Calculated properties

Compound; Symmetry; Case; Method; Remark; Result
MgHf₄N₅; I4/m; (110) surface, 10.0 Å thick film; HSE06 hybrid DFT; -; DOS near E_F (about ±0.2 eV) 0.309 states/eV per atom
SrCoGe₂; R-3m; -; PBEsol+DMFT; -; "maximum long-time d-shell magnetic moment in the paramagnetic phase 0.340 μB; max. d-shell μ_inst 1.385 μB"
Ti₂TaCu₆; P6/mmm; (11-20) surface, 10.9 Å thick film; r2SCAN meta-GGA; -; work function 4.88 eV
WO₂; Fm-3m; (110) surface, 8.6 Å thick film; HSE06 hybrid DFT; -; DOS near E_F (about ±0.2 eV) 0.422 states/eV per atom
Nb2Pt3; C2/m; Fe substituting for Pt (next to 8 Nb and 4 Pt), 1 in 21; N12; -; DOS near E_F (about ±0.4 eV) 0.721 states/eV per atom
BaAl₂Sn₂; I4/mmm; neutral vacancy on the Al sublattice, 25 atoms per supercell; GGA-PBEsol; -; "avg. 1NN radial relaxation around the defect (+ outward, − inward) -0.283 Å; maximum atomic displacement in the host lattice 0.312 Å"
Mg2Y3Au2AgIn; Amm2; (110) surface, 3.8 Å film; HSE06 hybrid DFT; -; work function 3.19 eV
Ir₈Te₅S₇; P1; -; r2SCAN meta-GGA; -; mixing energy relative to Ir₂S₃ and Ir₂Te₃ in the Pbcn structure 181.2 meV/atom
LaPtAuAl₅; Imm2; (100) surface, 8.3 Å thick film; TM; doubtful; DOS near E_F (about ±0.2 eV) 0.423 states/eV per atom
Mo₂C; P-31m; substitutional Ge on the C site (site 2 of 2), 1 out of 9; r2SCAN meta-GGA; -; DOS near E_F (about ±0.4 eV) 0.636 states/eV per atom
MgBePb₂P₄; I-4; -; HSE06 hybrid DFT; -; mean atomic volume 23.2 Å³ per atom
ZnVO₃; Pnma; (001) surface, 5.0 Å thick film; HSEsol; doubtful: this k-mesh is coarse for a metal; EA 4.01 eV
CaZrNbVO₈; I-4m2; -; BEEF-vdW; -; "arithmetic mean of the Voigt and Reuss shear moduli 31.32 GPa; aggregate Young's modulus Y (VRH) 86.87 GPa; elastic constant C11 215.2 GPa; elastic constant C12 68.48 GPa; elastic constant C13 83.35 GPa; elastic constant C33 258.4 GPa"
Al4TiO8; C2/m; -; HISS; -; "calculated largest eigenvalue gap in the neighborhood of the Fermi level 5.122 eV; calculated E_LUMO − E_HOMO 5.122 eV"
SrCuSF; P4/nmm; -; GGA-PBEsol; -; formation enthalpy -2.13 eV per atom
MgY₂Te₄; C2/m; (010) surface, 6.4 Å thick film; HSE06 hybrid DFT; -; calculated band gap E_g 2.06 eV
Pt₇Ag₆; R-3m; (10-11) surface, 9.0 Å thick film; r2SCAN meta-GGA; -; surface formation energy 1.36 J m-2
Ti3Mo; Imma; (110) surface, 4.5 Å film; EAM (force field); doubtful; surface formation energy 1.51 J m-2
IrRhCoAl₃; P4mm; (110) surface, 8.3 Å thick film; HSE06 hybrid DFT; doubtful; work function 4.87 eV
MnNi₄Ge; -; (100) film, around 11 Å in thickness, indices relative to the ordered structure's axes, outermost Ni exchanged for Pd; HSE06 hybrid DFT; doubtful; work function 4.30 eV
Heusler LiNi₂Ge; -; -; BLYP; -; DOS near E_F (about ±0.4 eV) 0.575 states/eV per atom
CoNi₂Cu₂Al₅; P4mm; (110) surface, 6.1 Å thick film; GGA-PBEsol; -; "spin polarization around the Fermi energy -5.64 %; largest local spin magnetic moment μ_spin 0.242 μB"
Sc₂SnN; P6₃/mmc; -; DFT-LDA; -; DOS near E_F (about ±0.2 eV) 0.311 states/eV per atom
CrNi₂; I4/mmm; neutral vacancy on the Ni sublattice, Ni-rich limit, 27-atom supercell; HSE06 hybrid DFT; doubtful: it includes the strain energy of another functional's geometry; formation energy E_f 1.77 eV
CaAl₂Te₄; I422; -; DFT-LDA; doubtful: it includes the strain energy of another functional's geometry; formation enthalpy -0.74 eV per atom
ScInZnSe₃; P2₁/m; (010) surface, 7.8 Å thick film; TASK; -; EA 3.00 eV
Mg8Pt2Bi3; Cmmm; (100) surface, 13.4 Å film; HSE06 hybrid DFT; -; DOS near E_F (about ±0.2 eV) 0.266 states/eV per atom
Np₂Pd₂In; P4/mbm; (100) surface, 7.5 Å thick film; GGA-PBEsol; not the ground state; net magnetic moment μ 1.68 μB/atom
PbSn₂S₂Se; Cmc2₁; -; rev-vdW-DF2; doubtful; reciprocal of the direction-averaged inverse hole effective mass 0.509 m_e
Pt₂CuGa; I4/mmm; -; GGA-PBEsol; -; Debye temperature from elastic constants 295.8 K
Ca₂PbBr₆; -; neutral vacancy on the Br sublattice (next to 1 Ca and 2 Pb) in a sheet, 27 atoms per supercell; DFT-LDA; -; "total spin moment per cell 1 μB; largest local spin magnetic moment μ_spin 0.359 μB"
Sc₄TeSe₃; Pmmm; neutral Se-on-Te antisite defect, 32 atoms per supercell, pure elements as reference; HSE06 hybrid DFT; doubtful: it includes the strain energy of another functional's geometry; formation energy E_f -1.08 eV